Calculations on Zr2V2WRe in C2/m ([010], [100] shear strain component = +3%) with PW91 yield a calculated E_gap of 0.0 eV.

With LDA, we obtain for WAs in I41md a B0 of 230 GPa.

Calculations on SnPtSe4 in P2/m with GGA-PBE (remark: doubtful) yield an electronic density of states near the Fermi level (within about 0.2 eV) of 0.089 states/eV per atom.

With MACE-MPA-0 (machine-learned potential), we obtain for BaPbZr2O6 in Pmm2 a modulus of rigidity (Hill average) of 64.74 GPa and a Hill-averaged Young's modulus of 167.8 GPa.

With GGA-PBEsol, we obtain for Rb2PdAgF6 in I4/mmm (uniaxial [001] strain of -2%) a mean lateral strain ε_lat of 0.439 %.

Calculations on In2GaAlO6 in P-6m2 with GGA-PBEsol yield a CBM effective mass of 0.22 m_0.

Calculations on SiSe2 in P6222 with r²SCAN yield a calculated lowest direct band-gap energy E_dir of 1.272 eV.

Calculations on InScN2 in P3m1 with GW (G0W0@PBE) yield a calculated lowest direct band-gap energy E_dir of 2.149 eV.

Calculations on Cu3Au-type PdCu3 (under biaxial strain of +2% in the (001) plane) with GGA-PBEsol (remark: without LO-TO splitting) yield a highest Γ-point phonon frequency of 248 1/cm.

Calculations on a nanosheet of TiSTe (biaxial in-plane strain ε = -2%) with SevenNet-l3i5 (machine-learned potential) yield a lowest Γ-point phonon frequency excluding acoustic modes (imaginary reported as negative) of 86.26 1/cm.

With PET-MAD-S 1.6 (machine-learned potential), we obtain for CoGe2 in Cmce (under biaxial strain of +1% in the (001) plane) a volume per atom of 14 Å³/atom.

Calculations on Si2GeSn in R3m with GGA-PBEsol yield a unit-cell edge length a of 4.065 Å, a c-axis length of 20.12 Å, a calculated density of 4.282 g/cm³, an average nearest-neighbor distance of 2.450 Å, a shortest bond length from Si to its first coordination sphere of 2.397 Å and a maximum distance from Si to its first-shell neighbors of 2.594 Å.